DFT results

[rev-vdW-DF2] Mo(CO)2* → Mo(CO)* + CO* on Mo(110) precovered with 11.6 C atoms/nm², simulation cell of 1.12 nm² in the surface plane (remark: the layer has a lower arrangement that the search missed; the surface itself rearranges; counts from the reactant's rearranged layer; the search may have missed a lower arrangement of the layer; may include a further rebuilding of the surface): Mo-C distance in the transition state (breaking bond) = 2.59 Å, magnitude of the transition state's imaginary frequency (rigid slab) = 28 cm-1, net Bader charge on the adsorbate in the transition state = -0.84 e, zero-point correction to the forward barrier = -0.03 eV